crystal	symmetry	system	theory	remark	result
Ni3Al3Ga	R-3m	-	SCAN	-	DOS near EF (about ±0.4 eV) 0.426 states/eV per atom
IrNiGe2 (iridium nickel germanide)	Pmc2_1	-	r2SCAN	-	unit cell dimension a 3.527 Å; b lattice parameter 6.022 Å; lattice parameter c 5.453 Å
intermetallic Mg3La3PdIn2	P-62m	(10-10) face, 6.6 Å film	r²SCAN+SOC	doubtful	DOS near EF (about ±0.2 eV) 1.261 states/eV per atom
intermetallic Ag7Cu2	C2/m	neutral Ag vacancy (site 2 of 4), 36-atom cell, Cu-rich	HSE06	doubtful: it includes the strain energy of another functional's geometry	formation enthalpy 0.83 eV
geikielite (magnesium titanate)	-	Mo dopant on a Ti site, 1 in 8	PBEsol	-	total spin magnetic moment of the cell 2 Bohr magnetons
BaZnGe3	I4mm	(100) surface, 9.4 Å film	EV93	doubtful	DOS near EF (about ±0.2 eV) 0.402 states/eV per atom
TaNb2O6	P42/mnm	-	PBEsol	-	volume 11.7 Å³/atom
intermetallic Ti4MoCo3	P4/mmm	-	vdW-DF-C09	doubtful: it includes the strain energy of another functional's geometry	heat of formation -0.36 eV atom⁻¹